First-principles data

1. Sr3OSe2 (P-3m1): SevenNet-0 (machine-learned potential) cell volume per atom 26 Å^3/atom
2. SrCaIr4Ge4 (Cmmm, no. 65): DFT-LDA cell volume per atom 18 Å^3/atom